PBEsol on r2SCAN+rVV10 geometries gives (0001)-oriented wurtzite ZnO between short-circuited tantalum-terminated TaN(111) electrodes (slab spanning 8 cation planes, NaCl-structure TaN constrained to the film's in-plane lattice, one domain) (remark: the same calculation in HSE06 missed its lab check; an interface reacted; sensitive to the k-mesh; carriers spilled into the film in r2SCAN+rVV10, so barriers and fields reflect a pinned band edge, not the interface) an electron barrier (interface that the polarization points away from) of -0.48 eV, an electron barrier (interface that the polarization points toward) of -0.50 eV, a hole barrier (interface that the polarization points away from) of 1.19 eV and a hole barrier (interface that the polarization points toward) of 1.21 eV. PBEsol with a finer k-mesh on r2SCAN+rVV10 geometries gives a wurtzite Al0.67Sc0.33N(0001) capacitor with short-circuited Ir(111) electrodes (monodomain ferroelectric 8 cation layers thick, fcc Ir strained to be commensurate with it, less abundant cation ordered into zigzag chains, sharp interfaces) (remark: the same calculation in HSE06 missed its lab check) an electron barrier (interface that the polarization points away from) of 1.26 eV, an electron barrier (interface that the polarization points toward) of 1.69 eV, a hole barrier (interface that the polarization points away from) of 1.58 eV and a hole barrier (interface that the polarization points toward) of 1.15 eV. RPBE on r2SCAN+rVV10 geometries gives a short-circuited Ru(0001)/Hf0.5Zr0.5O2(111)/Ru(0001) capacitor with a polar Pca2_1 film (6 cation planes thick, ordered alloy, hcp Ru strained to fit the film, abrupt single-domain model, polarization counted from cubic fluorite, with 1 O added for each outermost cation at its top interface, polarized toward the top interface) (remark: the same calculation in HSE06 missed its lab check) an electron barrier (interface that the polarization points away from) of 1.69 eV, an electron barrier (interface that the polarization points toward) of 2.37 eV, a hole barrier (interface that the polarization points away from) of 2.46 eV and a hole barrier (interface that the polarization points toward) of 1.77 eV. PBEsol with a finer k-mesh on r2SCAN+rVV10 geometries gives (0001)-oriented wurtzite Al0.67Sc0.33N between short-circuited carbon-terminated TaC(111) electrodes (8 cation planes in the film, cation-ordered with zigzag chains of the minority species, lattice mismatch taken up by straining the rock-salt TaC, sharp-interface monodomain model) (remark: the same calculation in HSE06 missed its lab check) an electron barrier (interface that the polarization points away from) of 1.43 eV, an electron barrier (interface that the polarization points toward) of 1.82 eV, a hole barrier (interface that the polarization points away from) of 1.45 eV and a hole barrier (interface that the polarization points toward) of 1.06 eV. PBEsol with a finer k-mesh on r2SCAN+rVV10 geometries gives a short-circuited Mo(110)/Hf0.5Zr0.5O2(001)/Mo(110) capacitor with a polar Pca2_1 film (8 cation planes thick, ordered alloy, bcc Mo strained to fit the film, abrupt single-domain model, polarization counted from cubic fluorite, with 1 O removed for each outermost cation at its top interface, polarized away from the top interface) (remark: the same calculation in HSE06 missed its lab check) an electron barrier (interface that the polarization points away from) of 1.17 eV, an electron barrier (interface that the polarization points toward) of 1.32 eV, a hole barrier (interface that the polarization points away from) of 2.87 eV and a hole barrier (interface that the polarization points toward) of 2.72 eV. PBEsol with a finer k-mesh on r2SCAN+rVV10 geometries gives a shorted capacitor of wurtzite Al0.67Sc0.33N (0001) between Pt(111) electrodes (8 cation planes thick, ordered alloy with zigzag chains of the rarer cation, fcc Pt strained to fit the film, abrupt single-domain model, with Al in place of all the outermost cations at its top interface, polarized toward the top interface) (remark: the same calculation in HSE06 missed its lab check) an electron barrier (interface that the polarization points away from) of 1.42 eV, an electron barrier (interface that the polarization points toward) of 1.58 eV, a hole barrier (interface that the polarization points away from) of 1.33 eV and a hole barrier (interface that the polarization points toward) of 1.17 eV. HSE06 band edges on the r2SCAN+rVV10 line-up predicts that a short-circuited W(110)/Hf0.5Zr0.5O2(001)/W(110) capacitor with a polar Pca2_1 film (8 cation planes thick, ordered alloy, bcc W strained to fit the film, single domain, polarization counted from cubic fluorite, with Si in place of all the outermost cations at its top interface, polarized away from the top interface) (remark: this method missed its lab check; an interface reacted) has an electron barrier (interface that the polarization points away from) of 2.15 eV, an electron barrier (interface that the polarization points toward) of 2.45 eV, a hole barrier (interface that the polarization points away from) of 3.69 eV and a hole barrier (interface that the polarization points toward) of 3.40 eV. PBEsol on r2SCAN+rVV10 geometries gives a polar tetragonal (P4mm) PbTiO3(001) slab between the (001) faces of two short-circuited platinum electrodes (17 cation planes thick, ending in TiO2, fcc Pt strained to fit the film, abrupt single-domain model, with Nb in place of all the outermost cations at its top interface, polarized away from the top interface) (remark: the same calculation in HSE06 missed its lab check; a band edge may be pinned at the Fermi level) an electron barrier (interface that the polarization points away from) of 0.27 eV, an electron barrier (interface that the polarization points toward) of 0.38 eV, a hole barrier (interface that the polarization points away from) of 1.43 eV and a hole barrier (interface that the polarization points toward) of 1.33 eV. PBEsol on r2SCAN+rVV10 geometries gives (0001)-oriented wurtzite Ga0.67Sc0.33N between short-circuited titanium-terminated TiN(111) electrodes (thickness: 8 cation planes, alloy ordering: zigzag chains of the minority cation, electrodes: B1 TiN strained to the film, domain state: single) (remark: the same calculation in HSE06 missed its lab check; an interface reacted) an electron barrier (interface that the polarization points away from) of 1.13 eV, an electron barrier (interface that the polarization points toward) of 0.45 eV, a hole barrier (interface that the polarization points away from) of 1.87 eV and a hole barrier (interface that the polarization points toward) of 2.55 eV. PBEsol on r2SCAN+rVV10 geometries predicts that a polar tetragonal (P4mm) BaTiO3(001) slab between the (001) faces of two short-circuited aluminum electrodes (17 cation planes thick, ending in TiO2, fcc Al strained to fit the film, abrupt single-domain model) (remark: the same calculation in HSE06 missed its lab check; carriers spilled into the film in r2SCAN+rVV10, so barriers and fields reflect a pinned band edge, not the interface) has an electron barrier (interface that the polarization points away from) of -0.25 eV, an electron barrier (interface that the polarization points toward) of -0.23 eV, a hole barrier (interface that the polarization points away from) of 2.06 eV and a hole barrier (interface that the polarization points toward) of 2.04 eV. PBEsol with a finer k-mesh on r2SCAN+rVV10 geometries gives a shorted capacitor of polar (Pca21) Hf0.5Zr0.5O2 (001) between Si-ended CoSi2(001) electrodes (8 cation planes thick, ordered alloy, fluorite-type CoSi2 strained to fit the film, abrupt single-domain model, polarization counted from cubic fluorite, with 1 O removed for each outermost cation at its top interface, polarized toward the top interface) (remark: the same calculation in HSE06 missed its lab check; the electrode is strained by up to 5.1%) an electron barrier (interface that the polarization points away from) of 1.08 eV, an electron barrier (interface that the polarization points toward) of 0.40 eV, a hole barrier (interface that the polarization points away from) of 2.91 eV and a hole barrier (interface that the polarization points toward) of 3.60 eV. RPBE on r2SCAN+rVV10 geometries gives a shorted capacitor of polar (Pca21) ZrO2 (111) between Mo-ended MoN(0001) electrodes (6 cation planes thick, NiAs-type MoN strained to fit the film, abrupt single-domain model, polarization counted from cubic fluorite) (remark: the same calculation in HSE06 missed its lab check; the film became distorted at an interface) an electron barrier (interface that the polarization points away from) of 1.12 eV, an electron barrier (interface that the polarization points toward) of 0.93 eV, a hole barrier (interface that the polarization points away from) of 2.80 eV and a hole barrier (interface that the polarization points toward) of 3.00 eV. HSE06 band edges on the r2SCAN+rVV10 line-up gives a shorted capacitor of polar (Pca21) HfO2 (001) between O-ended IrO2(100) electrodes (8 cation planes thick, rutile IrO2 strained to fit the film, abrupt single-domain model, polarization counted from cubic fluorite) (remark: this method missed its lab check; the electrode is strained by up to 5.1%; the film became distorted at an interface) an electron barrier (interface that the polarization points away from) of 4.39 eV, an electron barrier (interface that the polarization points toward) of 2.46 eV, a hole barrier (interface that the polarization points away from) of 1.72 eV and a hole barrier (interface that the polarization points toward) of 3.65 eV. PBEsol with a finer k-mesh on r2SCAN+rVV10 geometries predicts that a short-circuited TiN(111)/ZrO2(001)/TiN(111) capacitor with a polar Pca2_1 film and Ti-terminated electrodes (8 cation monolayers, rocksalt TiN epitaxially strained to the ferroelectric, atomically sharp interfaces, monodomain, P referenced to the Fm-3m fluorite phase) (remark: the same calculation in HSE06 missed its lab check; a band edge is near the Fermi level in r2SCAN+rVV10, so carriers may spill into the film) has an electron barrier (interface that the polarization points away from) of 0.72 eV, an electron barrier (interface that the polarization points toward) of 0.23 eV, a hole barrier (interface that the polarization points away from) of 3.15 eV and a hole barrier (interface that the polarization points toward) of 3.64 eV. TASK on r2SCAN+rVV10 geometries gives a short-circuited thin-film capacitor of (001)-oriented P4mm BaTiO3 contacted by the SrO planes of two SrRuO3(001) electrodes (17 cation planes thick, ending in TiO2, cubic perovskite SrRuO3 strained to fit the film, abrupt single-domain model, with Zr in place of all the outermost cations at its top interface, polarized toward the top interface) (remark: the same calculation in HSE06 missed its lab check) an electron barrier (interface that the polarization points away from) of 1.45 eV, an electron barrier (interface that the polarization points toward) of 0.83 eV, a hole barrier (interface that the polarization points away from) of 1.16 eV and a hole barrier (interface that the polarization points toward) of 1.78 eV. PBEsol with a finer k-mesh on r2SCAN+rVV10 geometries gives a short-circuited VN(001)/KNbO3(001)/VN(001) heterostructure with KNbO3 in the tetragonal P4mm phase (17 cation planes thick, ending in NbO2, rock-salt VN strained to fit the film, abrupt single-domain model) (remark: the same calculation in HSE06 missed its lab check; sensitive to the k-mesh; carriers spilled into the film in r2SCAN+rVV10, so barriers and fields reflect a pinned band edge, not the interface) an electron barrier (interface that the polarization points away from) of -0.25 eV, an electron barrier (interface that the polarization points toward) of -0.29 eV, a hole barrier (interface that the polarization points away from) of 1.80 eV and a hole barrier (interface that the polarization points toward) of 1.84 eV. PBEsol on r2SCAN+rVV10 geometries gives a capacitor stack at 0 V (film: wurtzite AlN (0001), both electrodes: N-terminated WN (0001)) (film thickness 8 cation planes, NiAs-structured WN strained in-plane to match the film, atomically sharp interfaces, single-domain state) (remark: the same calculation in HSE06 missed its lab check; an electrode reconstructed; sensitive to spin) an electron barrier (interface that the polarization points away from) of 3.42 eV, an electron barrier (interface that the polarization points toward) of 3.50 eV, a hole barrier (interface that the polarization points away from) of 0.81 eV and a hole barrier (interface that the polarization points toward) of 0.73 eV. RPBE on r2SCAN+rVV10 geometries predicts that a polar tetragonal (P4mm) BaTiO3(001) slab between the (001) faces of two short-circuited platinum electrodes (abrupt interfaces, fcc Pt metal strained to match a single-domain, BaO-terminated film of 17 cation planes, biaxial film strain -1%) (remark: the same calculation in HSE06 missed its lab check) has an electron barrier (interface that the polarization points away from) of 0.40 eV, an electron barrier (interface that the polarization points toward) of 0.81 eV, a hole barrier (interface that the polarization points away from) of 1.54 eV and a hole barrier (interface that the polarization points toward) of 1.13 eV. r2SCAN+rVV10 predicts that (0001)-oriented wurtzite AlN between short-circuited titanium-terminated TiN(111) electrodes (6-cation-layer monodomain film, abrupt interfaces, NaCl-type TiN strained to match) (remark: the same calculation in HSE06 missed its lab check; the film is so thin that its interfaces distort its middle; sensitive to spin) has an electron barrier (interface that the polarization points away from) of 2.13 eV, an electron barrier (interface that the polarization points toward) of 2.45 eV, a hole barrier (interface that the polarization points away from) of 2.81 eV and a hole barrier (interface that the polarization points toward) of 2.49 eV. HSE06 band edges on the r2SCAN+rVV10 line-up predicts that a short-circuited RuAl(110)/Hf0.5Zr0.5O2(001)/RuAl(110) capacitor with a ferroelectric Pca2_1 film (8 cation layers thick, ordered alloy, CsCl-type RuAl strained to match the film, abrupt interfaces, single domain, polarization relative to cubic fluorite) (remark: this method missed its lab check) has an electron barrier (interface that the polarization points away from) of 2.12 eV, an electron barrier (interface that the polarization points toward) of 1.99 eV, a hole barrier (interface that the polarization points away from) of 3.65 eV and a hole barrier (interface that the polarization points toward) of 3.79 eV. LDA on r2SCAN+rVV10 geometries gives a shorted capacitor of wurtzite Al0.67Sc0.33N (0001) between Ti-ended TiN(111) electrodes (8 cation planes thick, ordered alloy with zigzag chains of the rarer cation, rock-salt TiN strained to fit the film, abrupt single-domain model, with 1/3 N removed for each outermost cation at its top interface, polarized away from the top interface) (remark: the same calculation in HSE06 missed its lab check; the electrode is strained by up to 5.6%; a band edge may be pinned at the Fermi level) an electron barrier (interface that the polarization points away from) of 0.23 eV, an electron barrier (interface that the polarization points toward) of 1.48 eV, a hole barrier (interface that the polarization points away from) of 2.62 eV and a hole barrier (interface that the polarization points toward) of 1.37 eV. r2SCAN+rVV10 predicts that a capacitor stack at 0 V (film: wurtzite Al0.67Sc0.33N (0001), both electrodes: Zr-terminated ZrB2 (0001)) (film thickness: 8 cation planes, alloy order: zigzag minority-cation chains, electrodes: AlB2-type ZrB2 strained to the film, interfaces: abrupt, single domain) (remark: the same calculation in HSE06 missed its lab check; carriers spilled into the film in r2SCAN+rVV10, so barriers and fields reflect a pinned band edge, not the interface) has an electron barrier (interface that the polarization points away from) of -0.38 eV, an electron barrier (interface that the polarization points toward) of 1.16 eV, a hole barrier (interface that the polarization points away from) of 3.81 eV and a hole barrier (interface that the polarization points toward) of 2.27 eV. PBEsol with a finer k-mesh on r2SCAN+rVV10 geometries predicts that a short-circuited WN(0001)/HfO2(001)/WN(0001) capacitor with a polar Pca2_1 film and N-terminated electrodes (single-domain film of 8 cation layers, sharp interfaces, WN (NiAs structure) strained to the film lattice, P relative to cubic fluorite) (remark: the same calculation in HSE06 missed its lab check; the electrode is strained by up to 6.7%; an electrode reconstructed) has an electron barrier (interface that the polarization points away from) of 1.71 eV, an electron barrier (interface that the polarization points toward) of 4.05 eV, a hole barrier (interface that the polarization points away from) of 2.80 eV and a hole barrier (interface that the polarization points toward) of 0.46 eV. PBEsol in Quantum ESPRESSO on r2SCAN+rVV10 geometries gives wurtzite Al0.67Sc0.33N(0001) sandwiched between short-circuited Re(0001) electrodes (8 cation layers thick, ordered alloy with zigzag minority-cation chains, hcp Re strained to match the film, single domain, abrupt interfaces) (remark: the same calculation in HSE06 missed its lab check) an electron barrier (interface that the polarization points away from) of 0.95 eV, an electron barrier (interface that the polarization points toward) of 1.07 eV, a hole barrier (interface that the polarization points away from) of 1.90 eV and a hole barrier (interface that the polarization points toward) of 1.78 eV. LDA on r2SCAN+rVV10 geometries gives a short-circuited Ir(111)/HfO2(001)/Ir(111) capacitor with a polar Pca2_1 film (single-domain slab with 8 cation planes, fcc iridium strained to fit it, atomically abrupt interfaces, polarization measured from the cubic fluorite structure) (remark: the same calculation in HSE06 missed its lab check; the electrode is strained by up to 6.4%) an electron barrier (interface that the polarization points away from) of 2.45 eV, an electron barrier (interface that the polarization points toward) of 2.49 eV, a hole barrier (interface that the polarization points away from) of 1.85 eV and a hole barrier (interface that the polarization points toward) of 1.81 eV. r2SCAN+rVV10 gives a short-circuited thin-film capacitor of (001)-oriented P4mm PbTiO3 contacted by the RuO2 planes of two SrRuO3(001) electrodes (PbO-terminated film of 17 cation planes under -1% biaxial strain, cubic perovskite SrRuO3 electrodes coherently strained to the film, sharp interfaces, monodomain) (remark: the same calculation in HSE06 missed its lab check; sensitive to spin; carriers spilled into the film in r2SCAN+rVV10, so barriers and fields reflect a pinned band edge, not the interface) an electron barrier (interface that the polarization points away from) of 1.44 eV, an electron barrier (interface that the polarization points toward) of -0.11 eV, a hole barrier (interface that the polarization points away from) of 0.57 eV and a hole barrier (interface that the polarization points toward) of 2.11 eV. RPBE on r2SCAN+rVV10 geometries predicts that (0001)-oriented wurtzite Zn0.67Mg0.33O between short-circuited nitrogen-terminated TiN(111) electrodes (8 cation planes in the film, cation-ordered with zigzag chains of the minority species, lattice mismatch taken up by straining the rock-salt TiN, sharp-interface monodomain model) (remark: the same calculation in HSE06 missed its lab check; the electrode is strained by up to 6.1%; an electrode reconstructed; a band edge is near the Fermi level in r2SCAN+rVV10, so carriers may spill into the film) has an electron barrier (interface that the polarization points away from) of 0.15 eV, an electron barrier (interface that the polarization points toward) of 0.88 eV, a hole barrier (interface that the polarization points away from) of 1.67 eV and a hole barrier (interface that the polarization points toward) of 0.94 eV. LDA on r2SCAN+rVV10 geometries predicts that a short-circuited Al(111)/ZrO2(001)/Al(111) capacitor with a polar Pca2_1 film (single-domain slab with 8 cation planes, fcc aluminum strained to fit it, atomically abrupt interfaces, polarization measured from the cubic fluorite structure) (remark: the same calculation in HSE06 missed its lab check; the electrode is strained by up to 6.5%) has an electron barrier (interface that the polarization points away from) of 1.09 eV, an electron barrier (interface that the polarization points toward) of 1.18 eV, a hole barrier (interface that the polarization points away from) of 2.68 eV and a hole barrier (interface that the polarization points toward) of 2.59 eV. LDA on r2SCAN+rVV10 geometries gives a shorted capacitor of wurtzite GaN (0001) between Zr-ended ZrB2(0001) electrodes (8 cation planes thick, AlB2-type ZrB2 strained to fit the film, abrupt single-domain model) (remark: the same calculation in HSE06 missed its lab check; carriers spilled into the film in r2SCAN+rVV10, so barriers and fields reflect a pinned band edge, not the interface; in GaN, electron barriers came out too high and hole barriers too low) an electron barrier (interface that the polarization points away from) of -0.99 eV, an electron barrier (interface that the polarization points toward) of 0.41 eV, a hole barrier (interface that the polarization points away from) of 2.92 eV and a hole barrier (interface that the polarization points toward) of 1.52 eV. r2SCAN+rVV10 gives a shorted capacitor of polar (Pca21) HfO2 (001) between Re(0001) electrodes (8 cation planes thick, hcp Re strained to fit the film, abrupt single-domain model, polarization counted from cubic fluorite) (remark: the same calculation in HSE06 missed its lab check; the electrode is strained by up to 5.3%) an electron barrier (interface that the polarization points away from) of 1.57 eV, an electron barrier (interface that the polarization points toward) of 2.64 eV, a hole barrier (interface that the polarization points away from) of 3.47 eV and a hole barrier (interface that the polarization points toward) of 2.40 eV. spin-polarized r2SCAN+rVV10 on geometries relaxed without spin predicts that a short-circuited RuO2(100)/Hf0.5Zr0.5O2(001)/RuO2(100) capacitor with a polar Pca2_1 film and O-terminated electrodes (8 cation planes thick, ordered alloy, rutile RuO2 strained to fit the film, abrupt single-domain model, polarization counted from cubic fluorite) (remark: the same calculation in HSE06 missed its lab check; sensitive to spin; the film became distorted at an interface) has an electron barrier (interface that the polarization points away from) of 3.71 eV, an electron barrier (interface that the polarization points toward) of 1.98 eV, a hole barrier (interface that the polarization points away from) of 0.88 eV and a hole barrier (interface that the polarization points toward) of 2.60 eV. HSE06 band edges on the r2SCAN+rVV10 line-up predicts that a wurtzite AlN(0001) capacitor with short-circuited V(110) electrodes (single-domain film of 8 cation layers, sharp interfaces, bcc V electrodes strained to the film lattice) (remark: this method missed its lab check) has an electron barrier (interface that the polarization points away from) of 1.86 eV, an electron barrier (interface that the polarization points toward) of 3.00 eV, a hole barrier (interface that the polarization points away from) of 3.84 eV and a hole barrier (interface that the polarization points toward) of 2.70 eV.